Calculated properties

1. Ni3Cu2Al (P-3m1, no. 164): PET-OMat-S (machine-learned potential) atomic volume 11.4 Å³ per atom